Simulation summary

1. low-density amorphous InGaZnO4 (4.75 g/cm³), O atom (neighbours Ga at 1.86 Å (which has 4 O), Zn at 2.00 Å (3 O), Zn at 2.06 Å (4 O), In at 2.32 Å (6 O)), defect-free, melt-quenched sample 8, broadened by 1 eV, energy scale aligned to the experimental peak of ZnO: LAK with a full core hole on r2SCAN geometries (remark: such values missed their lab check; a learned potential made the glass) onset of the O K-edge absorption (where the cross-section reaches 0.25 Mb) 532.00 eV, centroid of the O K-edge absorption (over 528 to 548 eV) 538.47 eV, peak energy of the O K-edge absorption (the only peak) 537.7 eV